Computed values

Task: estimate the DFT (r2SCAN) result for NdFe4Sb12 (Im-3).
Answer: avg. Bader charge (Nd) 1.52 e, avg. Bader charge (Fe) -0.04 e and avg. Bader charge (Sb) -0.11 e